According to r2SCAN, Y2Au8Ga [Immm] has a σ_abs/V for a small spherical nanoparticle in water at λ = 400–700 nm of 22 μm²/μm³ and a σ_abs/V for a small spherical nanoparticle in water at λ = 700–1350 nm of 4.3 μm²/μm³.

According to r2SCAN, Ba2MgTaO6 [Fm-3m] has a σ_abs/V for a small spherical nanoparticle in water at λ = 400–700 nm of 0.95 μm²/μm³ and a σ_abs/V for a small spherical nanoparticle in water at λ = 700–1350 nm of 10 μm²/μm³.

According to r2SCAN, Ru2Pt3 [R-3m] has a σ_abs/V for a small spherical nanoparticle in water at λ = 400–700 nm of 7.5 μm²/μm³ and a σ_abs/V for a small spherical nanoparticle in water at λ = 700–1350 nm of 1.6 μm²/μm³.

According to r2SCAN, ScHf2Co [Pnma] has a σ_abs/V for a small spherical nanoparticle in water at λ = 400–700 nm of 14 μm²/μm³ and a σ_abs/V for a small spherical nanoparticle in water at λ = 700–1350 nm of 4.7 μm²/μm³.

At the r2SCAN level, ScTa4C4 [I4/m] shows a σ_abs/V for a small spherical nanoparticle in water at λ = 400–700 nm of 16 μm²/μm³ and a σ_abs/V for a small spherical nanoparticle in water at λ = 700–1350 nm of 5.0 μm²/μm³.

At the r2SCAN level, Mg2PtSi2 [P4/mbm] shows a σ_abs/V for a small spherical nanoparticle in water at λ = 400–700 nm of 16 μm²/μm³ and a σ_abs/V for a small spherical nanoparticle in water at λ = 700–1350 nm of 4.1 μm²/μm³.

At the r2SCAN level, Ca2Pt5Ga4 [Fmmm] shows a σ_abs/V for a small spherical nanoparticle in water at λ = 400–700 nm of 21 μm²/μm³ and a σ_abs/V for a small spherical nanoparticle in water at λ = 700–1350 nm of 4.4 μm²/μm³.

According to r2SCAN, Ca4CuZn [P4/mmm] has a σ_abs/V for a small spherical nanoparticle in water at λ = 400–700 nm of 54 μm²/μm³ and a σ_abs/V for a small spherical nanoparticle in water at λ = 700–1350 nm of 6.4 μm²/μm³.

According to r2SCAN, LaPt4Sn12 [Im-3] has a σ_abs/V for a small spherical nanoparticle in water at λ = 400–700 nm of 12 μm²/μm³ and a σ_abs/V for a small spherical nanoparticle in water at λ = 700–1350 nm of 5.3 μm²/μm³.

At the r2SCAN level, HfZr2IrCu2Al3 [Amm2] shows a σ_abs/V for a small spherical nanoparticle in water at λ = 400–700 nm of 15 μm²/μm³ and a σ_abs/V for a small spherical nanoparticle in water at λ = 700–1350 nm of 5.5 μm²/μm³.

At the r2SCAN level, Ti4NbAl3 [P4/mmm] shows a σ_abs/V for a small spherical nanoparticle in water at λ = 400–700 nm of 12 μm²/μm³ and a σ_abs/V for a small spherical nanoparticle in water at λ = 700–1350 nm of 3.5 μm²/μm³.

According to r2SCAN, Hf2MnGa [P4/mmm] has a σ_abs/V for a small spherical nanoparticle in water at λ = 400–700 nm of 8.1 μm²/μm³ and a σ_abs/V for a small spherical nanoparticle in water at λ = 700–1350 nm of 2.4 μm²/μm³.

According to r2SCAN, SrIrPdGaSn [P4/nmm] has a σ_abs/V for a small spherical nanoparticle in water at λ = 400–700 nm of 25 μm²/μm³ and a σ_abs/V for a small spherical nanoparticle in water at λ = 700–1350 nm of 6.5 μm²/μm³.

At the r2SCAN level, Ta4SiC2As [P-6m2] shows a σ_abs/V for a small spherical nanoparticle in water at λ = 400–700 nm of 13 μm²/μm³ and a σ_abs/V for a small spherical nanoparticle in water at λ = 700–1350 nm of 4.0 μm²/μm³.

At the r2SCAN level, Pt2Sn [I4/mmm] shows a σ_abs/V for a small spherical nanoparticle in water at λ = 400–700 nm of 20 μm²/μm³ and a σ_abs/V for a small spherical nanoparticle in water at λ = 700–1350 nm of 6.4 μm²/μm³.

According to r2SCAN, Mg8NiIr2 [C2/m] has a σ_abs/V for a small spherical nanoparticle in water at λ = 400–700 nm of 18 μm²/μm³ and a σ_abs/V for a small spherical nanoparticle in water at λ = 700–1350 nm of 4.6 μm²/μm³.